First-principles data

orthorhombic Al4GaNP4 (space group Imm2, orthorhombic) | GFN1-xTB (tight binding) | mean atomic volume: 19.7 A^3/atom
hexagonal La3RhAl3Ge2 (space group P-62m, hexagonal) | HISS | average DOS within approximately ±0.2 eV of the Fermi level: 0.210 states/eV per atom
trigonal MgZn2S3 (space group P31m, trigonal), Cl(S) defect (next to 4 Zn), on 1 of 18 sublattice sites | WC (remark: doubtful) | total magnetization of the cell: 0.474 Bohr magnetons | maximum site-projected spin moment: 0.044 Bohr magnetons
orthorhombic Cd5Hg2S6Se (space group Imm2, orthorhombic), neutral V(Cd) defect (site 3 of 5), supercell size: 28 atoms | PBEsol (remark: doubtful: the moment doesn't fit the electron count, so bands are partly filled on this k-mesh) | total magnetization of the cell: 1.153 Bohr magnetons | maximum site-projected spin moment: 0.194 Bohr magnetons
β-GaSe, Rh(Se) defect, on 1 of 16 sublattice sites | r²SCAN+D3(BJ) (remark: doubtful) | substitution energy: 3.06 eV
monoclinic Ba3Ca3Mg2 (space group C2/m, monoclinic) | r2SCAN | average DOS within approximately ±0.4 eV of the Fermi level: 1.129 states/eV per atom
rhombohedral Hf2CSn (space group R-3m, rhombohedral), neutral V(Hf) defect, 28-site supercell, all Δμ = 0 relative to the elemental phases | r2SCAN | formation energy: 2.98 eV
monoclinic ZnGePAs (space group Cc, monoclinic), Te(P) defect, on 1 of 8 sublattice sites | LDA (remark: doubtful: it includes the strain energy of another functional's geometry) | substitution energy: 0.96 eV
monoclinic MgCd4Se2Te3 (space group Cm, monoclinic), neutral V(Cd) defect (next to 4 Te), 30-site supercell, all Δμ = 0 relative to the elemental phases | r²SCAN+rVV10 (remark: doubtful: it includes the strain energy of another functional's geometry) | formation energy: 2.93 eV
monoclinic Cs4RhO4 (space group C2/m, monoclinic) | SevenNet-l3i5 (machine-learned potential) | lowest Γ-point phonon frequency excluding acoustic modes (imaginary reported as negative): 47.96 1/cm
trigonal ZrTiSnS6 (space group P3m1, trigonal), neutral H(i) defect, supercell size: 36 atoms | rVV10 (remark: doubtful: the moment doesn't fit the electron count, so bands are partly filled on this k-mesh) | total magnetization of the cell: 0.556 Bohr magnetons | maximum site-projected spin moment: 0.090 Bohr magnetons
Ru2RhCo3 (space group P3m1) | PBEsol | lowest Γ-point phonon frequency excluding acoustic modes (imaginary reported as negative): 84.90 1/cm
orthorhombic BaCu2Al (space group Pmmn, orthorhombic) | vdW-DF2 | mean atomic volume: 25.0 A^3/atom
trigonal In3Se2S (space group P3m1, trigonal), neutral V(Se) defect (site 1 of 4), 48-site supercell, all Δμ = 0 relative to the elemental phases | r²SCAN+D3(BJ)-ATM | formation energy: 2.65 eV
orthorhombic Ca2AgCu4As3 (space group C222, orthorhombic), Te(As) defect (4-fold site), on 1 of 9 sublattice sites | r2SCAN | average DOS within approximately ±0.4 eV of the Fermi level: 0.284 states/eV per atom
monoclinic AuNi3Sn3 (space group Cm, monoclinic), (010) surface plane, 4.0 Å thick layer | HSE06 | average DOS within approximately ±0.2 eV of the Fermi level: 0.577 states/eV per atom
tetragonal Ti3Se2 (space group I4/mmm, tetragonal), isolated sheet, thickness 1 layer | r²SCAN+D3(BJ) | formation energy: -0.98 eV per atom
tetragonal GeSc2Te4 (space group I-4m2, tetragonal) | r2SCAN | cell length a: 5.908 angstrom | length of lattice vector c: 11.72 angstrom | crystallographic density Dx: 5.464 g/cc | avg. NN distance rNN: 2.909 angstrom | average distance between Ge and its 6 nearest neighbours: 2.960 angstrom
monoclinic CdGeO3 (space group C2/c, monoclinic), (001) surface plane, 10.5 Å thick layer | N12-SX | electron affinity: 4.40 eV
TiNb2Mo (space group Fm-3m), (110) surface, 11.3 Å film | r²SCAN+SOC | work function: 4.52 eV
tetragonal MgPd5Zn2 (space group I4/mmm, tetragonal), (100) surface plane, 4.1 Å thick layer | PBEsol | surface energy per unit area: 1.58 J/m^2
monoclinic Cd4HgSeTe4 (space group Cm, monoclinic), (010) surface plane, 4.5 Å thick layer | HSE06 | avg. NN distance rNN: 2.692 angstrom | extent of the slab's atomic coordinates along the surface normal: 3.062 angstrom | min. internuclear distance: 2.578 angstrom
trigonal Cd3SSe2 (space group P3m1, trigonal) | r2SCAN | cell length a: 4.283 angstrom | length of lattice vector c: 20.96 angstrom
BaSr4Zn (space group P4/mmm) | LDA (remark: without LO-TO splitting) | ω_max(Γ): 128 1/cm